Ba4GaO8Ta (Cmmm) | DFT (PBEsol) | G_Hill: 50.23 GPa | Hill Young's modulus EH: 130.8 GPa | Poisson's ratio (Hill): 0.302
Rh12CoNi3 (P4/mmm) | SevenNet-l3i5 (machine-learned potential) | G_Hill: 93.98 GPa | Hill Young's modulus EH: 251.9 GPa | elastic stiffness coefficient c11: 330.2 GPa | elastic stiffness coefficient c12: 228.6 GPa | elastic stiffness coefficient c13: 226.4 GPa | elastic stiffness coefficient c33: 337.4 GPa
ordered In0.875Ga0.125As0.75Sb0.25 (Pm) | PET-OMat-S (machine-learned potential) | G_Hill: 23.70 GPa | Hill Young's modulus EH: 60.57 GPa | Poisson's ratio (Hill): 0.278 | theoretical Vickers hardness (Hv, empirical model): 3.579 GPa
CaGe6Ni4 (I-42m) | MACE-MPA-0 (machine-learned potential) | G_Hill: 35.59 GPa | Hill Young's modulus EH: 95.46 GPa | elastic stiffness coefficient c11: 161.7 GPa | elastic stiffness coefficient c12: 54.39 GPa | elastic stiffness coefficient c13: 73.88 GPa | elastic stiffness coefficient c33: 177.4 GPa
AlIn3N4 (Pm-3m) | DFT (PBEsol) | G_Hill: 117.7 GPa | Hill Young's modulus EH: 293.5 GPa | Poisson's ratio (Hill): 0.247 | vL (polycrystal): 6.797 km/s | polycrystalline transverse sound velocity: 3.938 km/s | Debye temperature ΘD from the average sound velocity: 573.2 K
Ag4Fe5Ni (Pmmm) | EAM (force field) | G_Hill: 23.35 GPa | Hill Young's modulus EH: 65.81 GPa | highest zone-center phonon frequency of the computed cell: 232.2 cm^-1 | Poisson's ratio (Hill): 0.409 | vL (polycrystal): 4.128 km/s | polycrystalline transverse sound velocity: 1.620 km/s
AgCs3O (P6_3/mmc) | hybrid DFT (HSE06) | G_Hill: 2.85 GPa | Hill Young's modulus EH: 7.30 GPa | elastic stiffness coefficient c11: 9.42 GPa | elastic stiffness coefficient c12: 3.08 GPa | elastic stiffness coefficient c13: 0.98 GPa | elastic stiffness coefficient c33: 24.12 GPa
FeMnSi (P-62m) | PET-OMat-S (machine-learned potential) | G_Hill: 71.26 GPa | Hill Young's modulus EH: 179.8 GPa | elastic stiffness coefficient c11: 220.2 GPa | elastic stiffness coefficient c12: 47.44 GPa | elastic stiffness coefficient c13: 108.7 GPa | elastic stiffness coefficient c33: 159.2 GPa
Cu2Pd3V (P4/mmm) | PET-MAD-S 1.6 (machine-learned potential) | G_Hill: 67.83 GPa | Hill Young's modulus EH: 177.3 GPa | elastic stiffness coefficient c11: 251.2 GPa | elastic stiffness coefficient c12: 76.51 GPa | elastic stiffness coefficient c13: 131.1 GPa | elastic stiffness coefficient c33: 200.2 GPa
LaPdPt4 (P6/mmm) | PET-OMat-S (machine-learned potential) | G_Hill: 71.84 GPa | Hill Young's modulus EH: 188.1 GPa | elastic stiffness coefficient c11: 251.8 GPa | elastic stiffness coefficient c12: 120.0 GPa | elastic stiffness coefficient c13: 107.7 GPa | elastic stiffness coefficient c33: 307.1 GPa
Al4MnPd3 (P4/mmm) | MACE-MPA-0 (machine-learned potential) | G_Hill: 40.87 GPa | Hill Young's modulus EH: 110.6 GPa | elastic stiffness coefficient c11: 164.4 GPa | elastic stiffness coefficient c12: 109.3 GPa | elastic stiffness coefficient c13: 118.7 GPa | elastic stiffness coefficient c33: 124.5 GPa
ordered Lu2Zr1.5Ti0.5O7 (R-3m) | MACE-MPA-0 (machine-learned potential) | G_Hill: 90.72 GPa | Hill Young's modulus EH: 231.9 GPa | highest zone-center phonon frequency of the computed cell: 777.2 cm^-1 | Poisson's ratio (Hill): 0.278 | vL (polycrystal): 6.300 km/s | polycrystalline transverse sound velocity: 3.491 km/s
CaLa2HfO6 (P21/c) | DFT (PBEsol) | G_Hill: 65.10 GPa | Hill Young's modulus EH: 169.2 GPa | Poisson's ratio (Hill): 0.300 | vL (polycrystal): 5.735 km/s | polycrystalline transverse sound velocity: 3.067 km/s
Ni2PtRh21 (Immm) | PET-OMat-S (machine-learned potential) | G_Hill: 132.4 GPa | Hill Young's modulus EH: 335.2 GPa | highest zone-center phonon frequency of the computed cell: 244.4 cm^-1 | mixing energy relative to Rh7Pt and Rh7Ni in the Fm-3m structure: -0.913 meV atom⁻¹ | Poisson's ratio (Hill): 0.266 | vL (polycrystal): 5.805 km/s
B2FeMnSc (I-4m2) | MACE-MPA-0 (machine-learned potential) | G_Hill: 90.53 GPa | Hill Young's modulus EH: 229.4 GPa | elastic stiffness coefficient c11: 227.4 GPa | elastic stiffness coefficient c12: 147.7 GPa | elastic stiffness coefficient c13: 103.1 GPa | elastic stiffness coefficient c33: 318.4 GPa
LaAsP (P21/c) | PET-MAD-S 1.6 (machine-learned potential) | G_Hill: 36.96 GPa | Hill Young's modulus EH: 92.01 GPa | Poisson's ratio (Hill): 0.245